Computed values

When Ti2CH2 [P-3m1] (element: Ti) is calculated with DFT-r2SCAN, the average Ti 2p3/2 screening shift is 0.22 eV.